{"formula": "Ba₂CuMn(P₂O₇)₂", "sg": "P1, No. 1", "xc": "r²SCAN+U", "shear modulus μ [GPa]": 30.0, "elastic modulus [GPa]": 77.4, "Poisson ratio": 0.29, "ρ [g/cc]": 4.25, "hydrostatic bulk modulus [GPa]": 53.0, "universal anisotropy index (5G_V/G_R + K_V/K_R − 6)": 1.8}